Calculated properties

| compound | symmetry | theory | result |
|---|---|---|---|
| CsGdZnO3 | Cmcm, no. 63 | r2SCAN | Cs 5p electron count per atom (filled states) 5.9; occupied Cs 5p band centre relative to the VBM -7.52 eV; Gd 5d electron count per atom (filled states) 1.3; occupied Gd 5d band centre relative to the VBM -2.45 eV; Gd 4f electron count per atom (filled states) 7.1; occupied Gd 4f band centre relative to the VBM -2.26 eV |
| Ba2CaAl2P4 | C2/m, no. 12 | r2SCAN+rVV10 | electron effective mass m_n* (density of states) 0.48 m_0; effective density of states in the conduction band at room temperature 8.4e+18 cm^-3; spacing of the two lowest CBs 1.13 eV; m_h* 0.84 m_0; hole DOS effective mass 1.6 m_0; N_V (300 K) 5.3e+19 cm^-3 |